DFT results

1. clean Ir(111), surface Ir atom (bonded to H and 9 Ir; level with the adsorbate-free surface's top heavy atom; one of 4 alike) beside reacted H2S (split into S (on Ir) and 2 × H (on Ir)), surface concentration Γ = 0.98 nm⁻²: r2SCAN on r2SCAN+rVV10 geometries (remark: other products may be lower) Ir Bader charge (ground state) -0.03 e, net Bader charge of the core-ionized iridium atom, core-hole charge included -0.18 e
2. Ga3≡N• dangling bond near the Al$_2$O$_3$/GaN(0001) interface, 1.1 Å into the GaN from interface 2, the N face, (000-1), of GaN against Al2O3, total charge 0, reaction: N-H + H′2 → N-H′ + HH′: RPBE (remark: one path at one site in one model; not checked against measurements) E$_{TS}$ − E$_{IS}$ 1.68 eV, reverse barrier 1.68 eV, ΔE$_{rxn}$ 0.00 eV
3. L12 Pd3Sn (space group Pm-3m), r2SCAN structure: PBEsol + Boltzmann transport with a constant mean free path (remark: the same calculation in r2SCAN missed its lab check) Hall carrier density at 295 K from the absolute value of the average Hall coefficient 0.132 ×10²² cm⁻³, μ$_{Hall}$/ℓ (T = 295 K, MFP ℓ in nm) 8.20 cm²/Vs
4. gaseous InH3(NHMe2), name: (dimethylamine)trihydridoindium: ωB97M-V//ωB97X-D3(BJ) (remark: not checked against measurements) first vertical ionization energy 9.57 eV, adiabatic ionization energy (AIE) with the cation as a loose complex of fragments 7.51 eV
5. RuH(PF$_3$)$_2$* → RuH(PF$_3$)* + PF$_3$* on Al-terminated RuAl(100): harmonic transition-state theory on RPBE//rev-vdW-DF2 (remark: only an estimate, as no saddle converged) log10 k$_{fwd}$ (s⁻¹) at 200 °C -7.2, log10 k$_{fwd}$ (s⁻¹) at 300 °C -3.5, log10 k$_{fwd}$ (s⁻¹) at 400 °C -0.9
6. thermal ALD of PtSi on Si-terminated PtSi(011) (axes b < a < c) from Pt(CH3)3Cp, then Si3H8, doses: 10 Pa for 2 s then 100 Pa for 10 s, with 5 s purges: a mean-field microkinetic model on optB88-vdW//rev-vdW-DF2 (worse than guessing on published processes) (remark: this model missed its lab check; the model has no sink for the precursor's carbon, so any that stays limits growth; saturation is unsure, as dense layers rebuild the surface; no growth of PtSi, with solid C favoured; that may be false, as this functional puts deposition too far uphill; not yet steady) net growth per cycle (GPC) of Pt at 300 °C 0.0080 atoms/nm², net growth per cycle (GPC) of Si at 300 °C 0.0080 atoms/nm², net growth per cycle (GPC) of Pt at 400 °C 0.0072 atoms/nm², net growth per cycle (GPC) of Si at 400 °C 0.0071 atoms/nm²
7. a free-standing (-111) film of 5 cation layers cut from monoclinic (P21/c) ZrO2, at +1.5% biaxial strain, bare: one-shot HSE06 on r2SCAN+rVV10 orbitals and geometries (remark: not checked against measurements) surface energy σ (mean of both faces, relative to the equally strained crystal) 1.11 J/m², total energy referenced to the zero-strain bulk monoclinic phase (space group P21/c) 335.8 meV per cation, relative energy of the identically strained bulk counterpart (unstrained monoclinic P21/c bulk taken as zero) 18.5 meV per cation
8. N$_2$* → 2 N* on Ru(10$\bar{1}$5): RPBE//rev-vdW-DF2 (remark: not checked against measurements) ΔE$_r$ (each adsorbed species calculated separately) -1.33 eV
9. gaseous WHCl3, name: trichlorohydridotungsten: PBE0-D3(BJ)//ωB97X-D3(BJ) (remark: the singlet is spin-contaminated, so the true gap is probably about twice this) singlet–triplet electronic energy gap (E$_S$ − E$_T$) 0.36 eV
10. Rh_5 on clean monoclinic HfO$_2$($\bar{1}$11), lowest total energy among the structures sampled, no cluster-surface reaction: DFT-PBEsol (remark: the same calculation in r2SCAN+rVV10 missed its lab check) energy per metal atom referenced to the bulk phase of the metal 2.03 eV, E$_b$/n relative to isolated gas-phase atoms (positive = bound) 4.64 eV, splitting energy into 3-atom + 2-atom adsorbed clusters 2.67 eV
11. O vacancy near the interface of SiO$_2$ on the polar faces of 4H-SiC, 0.9 Å into the amorphous SiO2 from interface 1, the Si face, (0001), of 4H-SiC against SiO2, total charge +1, reaction: Si-H-Si → Si-Si + H on a nearby anion: HISS (remark: one path at one site in one model; not checked against measurements) E$_{TS}$ − E$_{IS}$ 2.63 eV
12. (2×1)-reconstructed Ge(100) surface with each dimer capped by one OH and one H and all OH on the same side of the row, band of the Ge-H stretch of GeH bonded to three Ge (one mode per cell) at the reacting site after the step O-H* + Hf(NMe2)4 → O-Hf(NMe2)3* + HNMe2, A$_{cell}$ = 1.3 nm²: DFT-PBEsol (remark: the product may have lower forms) average bond length for the stretching mode 1.548 Å
13. the reaction Sc(CH3CH(CH2)CH3)Br2* + H* → ScBr2* + CH3CH(CH3)CH3* on Al/Sc-terminated Al3Sc(111): optB88-vdW//rev-vdW-DF2 (remark: the same calculation in rev-vdW-DF2 missed its lab check; the saddle is only one stage's, and another may be higher; DFT didn't follow the whole path) E$_{TS}$ − E$_{IS}$, with the reactants adsorbed separately as the initial state 0.78 eV
14. amorphous In-Ga-Zn oxide (In:Ga:Zn = 1:2:1), O atom (bonded to 1 In and 2 Ga; 2.73 Å from the defect) at an O vacancy holding one H (charge -1; as H on metal; the missing O was bonded to 1 In, 2 Ga and 1 Zn; nearest metals Zn at 1.8 Å, In at 2.2 Å, Ga at 2.4 Å, Ga at 3.1 Å and Zn at 3.4 Å): HSE06 on r2SCAN geometries (remark: such values missed their lab check; a learned potential made the glass; it may ionize in a larger cell; metals trap two of the electrons, and in HSE06 such forms are almost never as stable as charge +1) NQCC C_Q for ¹⁷O 5.58 MHz
15. sapphire (Al$_2$O$_3$), Ir interstitial defect, M$_{tot}$ = 1 μ_B at q = 0, M$_{tot}$ = 0 μ_B at q = -1, metastable state at q = 0: DFT (r2SCAN) (remark: one charge is never the lowest (negative U); such values missed their lab check) ΔE$_{rel}$ at q = 0, initial geometry q = -1 1.68 eV, Huang–Rhys factor on the q = 0 potential energy surface, starting from the q = -1 structure 59, effective phonon energy at charge 0, 0/-1 configuration coordinate 23 meV, ΔE$_{rel}$ at q = -1, initial geometry q = 0 1.54 eV, Huang–Rhys factor on the q = -1 potential energy surface, starting from the q = 0 structure 51, effective phonon energy at charge -1, 0/-1 configuration coordinate 24 meV
16. [Sc(H$_2$O)$_7$]³⁺(aq) + NO$_3$⁻(aq) ⇌ [Sc(NO$_3$)(H$_2$O)$_5$]²⁺(aq) + 2 H$_2$O, ligand, in any protonation state: nitrate: ωB97M-V/SMD//B3LYP-D4 with no outer waters (remark: this method missed its lab check; the method's mean absolute error on like measurements is 8.1 log units) base-10 logarithm of the binding constant K at 25 °C 6.8, standard molar Gibbs energy of reaction at 25 °C -39.1 kJ mol⁻¹